First-principles data

r2SCAN+D4 predicts that 1T-HfSe2 (#164) has a lowest directional κL at 300 K (r2SCAN+vdW) of 1.55 W m-1 K-1, an average phonon broadening relative to mode frequency at 300 K from the BTE with the r2SCAN functional of 2.9 %, a κL,max/κL,min at 300 K (r2SCAN, BTE) of 7.43, a MFP below which phonons contribute 50% of κ_lat at 300 K (r²SCAN, BTE) of 69.9 nm, a lattice contribution to the thermal conductivity at 300 K (directional average, single isotope per element, r2SCAN + BTE) of 8.25 W m-1 K-1 and a lattice thermal conductivity along the most conductive direction at 300 K (BTE, r2SCAN) of 11.50 W m-1 K-1.
r2SCAN+rVV10 predicts that ThP2S6 (#84) has a lowest directional κL at 300 K (r2SCAN+vdW) of 1.72 W m-1 K-1, a relative coherence contribution to the lattice thermal conductivity at 300 K (BTE, r2SCAN) of 5 %, a mean fractional phonon linewidth ⟨Γ/ω⟩ at T = 300 K from vdW-corrected r²SCAN of 1.9 %, a maximum-to-minimum directional phonon thermal conductivity ratio at 300 K from vdW-corrected r²SCAN of 1.3, a MFP below which phonons contribute 50% of κ_lat at 300 K (r²SCAN, BTE) of 50.5 nm and a lattice contribution to the thermal conductivity at 300 K (directional average, single isotope per element, r2SCAN + BTE) of 1.87 W m-1 K-1.